Simulation summary

formula	space group	system	method	remark	result
Br4PdTl2	P4/mmm, no. 123	neutral V_Pd, simulation box of 28 atoms	r²SCAN	-	computed largest spacing between adjacent energy levels near the Fermi level 1.143 eV; computed energy gap between occupied and unoccupied states 0.000 eV
KO6Pb2Ru	P21/c, no. 14	(0 1 0) surface plane, film thickness 9.4 Å	r²SCAN	doubtful	spin polarization near E_F 49.73 %
BeP2Rb4	-	(11-20) thin film, ~9 Å thick, indexed on the ordered crystal's axes, outermost Be replaced by Sn	HSE06	-	valence band maximum below the vacuum level 2.9 eV
Al3Hf2Sc	Imma, no. 74	-	PET-OMAD-S (machine-learned potential)	-	mean atomic volume 19 Å³ per atom
ClH4IO2V	Cm, no. 8	-	r²SCAN	not the ground state	mean atomic volume 15 Å³ per atom
B2NP	R3m, no. 160	-	r²SCAN	-	mean atomic volume 9 Å³ per atom
magnesium tin nitride	-	(100) thin film, approximately 9 Å in thickness, {10-10}-oriented in the parent hexagonal frame, lead in place of the outermost tin	HSE06	-	electron affinity (EA) 4.6 eV
Pd3Te4	C2/m	Br substituting for Te (4-fold site), 1 in 16	HSE06	-	mean density of states in a window of roughly ±0.4 eV centred on E_F 0.418 states/eV per atom